{"compound": "Sn3MgO4", "space_group": "I4mm", "method": "rVV10", "remark": "doubtful", "hole mass (harmonic mean over directions) [m_e]": 3.332}
{"compound": "LaLi3As2", "space_group": "P-3m1", "method": "MGGAC", "hole mass (harmonic mean over directions) [m_e]": 0.530}
{"compound": "Tl2NbO3F", "space_group": "I4mm", "method": "LDA", "remark": "doubtful: it relaxed to a cell whose proportions differ from the given one's by over 8%", "hole mass (harmonic mean over directions) [m_e]": 0.781}
{"compound": "CrLiNaO4", "space_group": "I-4", "method": "r²SCAN", "remark": "doubtful", "hole mass (harmonic mean over directions) [m_e]": 7.483}
{"compound": "C13H12N2O2", "space_group": "P-1", "method": "r2SCAN+D3(BJ)", "remark": "doubtful", "hole mass (harmonic mean over directions) [m_e]": 4.248}
{"compound": "C24H16S2", "space_group": "P2_1/c", "system": "at 0.5 GPa", "method": "r2SCAN+D3(BJ)-ATM", "hole mass (harmonic mean over directions) [m_e]": 2.290}
{"compound": "Cs2InH5", "space_group": "P4/mmm", "system": "+2% uniaxial strain along [110]", "method": "TASK", "hole mass (harmonic mean over directions) [m_e]": 1.095}
{"compound": "willemite-II Si3N4", "system": "+0.5% biaxial strain in the (001) plane", "method": "PBEsol", "remark": "doubtful", "hole mass (harmonic mean over directions) [m_e]": 1.320}
{"compound": "PbTeWO6", "space_group": "P3", "method": "r²SCAN", "remark": "doubtful: two programs disagree under PBEsol", "hole mass (harmonic mean over directions) [m_e]": 1.611}
{"compound": "ZnMgPbSe3", "space_group": "P3m1", "method": "GLLB-SC", "hole mass (harmonic mean over directions) [m_e]": 0.730}
{"compound": "Cu2SrO2", "space_group": "I4_1/amd", "method": "r2SCAN+D4", "hole mass (harmonic mean over directions) [m_e]": 0.783}
{"compound": "AgGaS2", "space_group": "P3m1", "system": "+1.5% uniaxial strain along [11-20]", "method": "LDA", "remark": "doubtful", "hole mass (harmonic mean over directions) [m_e]": 0.523}
{"compound": "C6H4S4", "space_group": "P2_1/c", "method": "r2SCAN+D3(BJ)", "hole mass (harmonic mean over directions) [m_e]": 2.063}
{"compound": "B7As3Sb4", "space_group": "R3", "system": "-3.6% biaxial strain in the (0001) plane", "method": "PBEsol", "hole mass (harmonic mean over directions) [m_e]": 0.244, "mean in-plane stress, positive in tension [GPa]": -12.81}
{"compound": "TeO2", "space_group": "C2/c", "system": "+3% shear strain between [100] and [010]", "method": "HSE06+D3", "hole mass (harmonic mean over directions) [m_e]": 1.031, "energy relative to the unstrained cell [meV/atom]": 0.624, "shear stress [GPa]": 0.458}
{"compound": "P4SO6", "space_group": "P2_1/c", "system": "at 1 GPa", "method": "LDA", "hole mass (harmonic mean over directions) [m_e]": 0.861}